DFT results

Si-terminated NbSi2(10-12) with one Nb atom 3.3 Å below the surface replaced by W | rev-vdW-DF2 | distance from W to the nearest Nb: 3.22 Å